DFT results

Compound; Space group; Theory; V/N [Å³/atom]
Cs3KAc4Cl16; R-3m; PET-MAD-S 1.6 (machine-learned potential); 34
monoclinic ordered Cu2CdGeSe0.5S0.5Te3; Cm, #8; DFT (PBEsol); 26
WIrRhAl; I4/mmm; MS-PBEl; 14
hexagonal MoNiCu; P-6m2, #187; SevenNet-0 (machine-learned potential); 13